Task: estimate the DFT (r2SCAN) result for RhZn7 [Fm-3m] (remark: the crystal is unstable).
Answer: energy to release solid Zn -0.21 eV per Zn atom